First-principles data

vacuum-separated ZrO2 (001) slab containing 6 cation planes and constructed from the non-centrosymmetric orthorhombic structure (space group Pca2_1), polar c axis, 1×2 cell, 2 OH⁻ on the P+ face and 2 H⁺ on the P− face, 1 Sr_Zr + 1 V_O per 53 Å² cell, Sr in the outermost cation layer of the P− face by r²SCAN+rVV10 (remark: this method missed its lab check) → segregation energy from the film's middle (negative if favorable) -1.621 eV per Sr